Crystal & Space group & Case & Method & Result \\
\hline
InLaMgSc & F-43m & point defect Vac(Mg)^×, supercell size: 32 atoms & HSE12 & N(E) within ~0.4 eV of E_F 0.529 states/eV per atom \\
GaNbO4 & Pnc2 & (010) face, film thickness 7.0 Å & HSE06 hybrid DFT & electron affinity χ 5.23 eV \\